{"formula": "KP2Pt2", "sg": "I4/mmm", "xc": "r2SCAN+SOC", "density of electronic states g(E) within roughly 0.2 eV on either side of the Fermi level [states/eV per atom]": 0.407}